Computed values

Crystal	System	Theory	Remark	Result
the reaction Rh(EtCp)(chd)* → Rh(chd)* + (EtCp)* on Rh(111) precovered with 7.6 O per nm²	1.57 nm² cell, chd: 1,3-cyclohexadiene	RPBE//rev-vdW-DF2	the layer rearranges into a lower form than its reference; includes a transfer of charge that depends on the cell, and is probably overstated; the layer has a lower arrangement that the search missed; counts from the reactant's rearranged layer; the top may be too high, as its layer is in a higher form than the reactant's; the search may have missed a lower arrangement of the layer; DFT didn't follow the whole path	energy barrier for the surface reaction from the adsorbed initial state 2.20 eV
a free-standing (010) film of 6 cation layers cut from polar orthorhombic (Pca21) HfO2	polar axis c, with 4 H2O taken up on each face per 26 Å² cell	LDA on r2SCAN+rVV10 geometries	the same calculation in r2SCAN+rVV10 missed its lab check; the bare film is only metastable	mean H2O uptake energy per molecule, relative to the adsorbate-free film (negative if downhill) -1.638 eV
rutile SnO2	P_O defect	DFT (r2SCAN)	-	minimum P–O interatomic distance in charge state +7 1.54 angstrom; displacement of P from the lattice site in charge state +7 1.80 angstrom
thermal ALD of ZrSi2 on Si-terminated ZrSi2(021) (axes c < a < b) from ZrBr4, then SiH3Cl	doses: 10 Pa for 2 s then 100 Pa for 10 s, with 5 s purges	a mean-field microkinetic model on optB88-vdW//rev-vdW-DF2 (worse than guessing on published processes)	this model missed its lab check; some by-products' volatility is assumed; self-limited growth	net Si growth per cycle at 400 °C 0.38 atoms/nm²; net Zr growth per cycle at 400 °C 0.19 atoms/nm²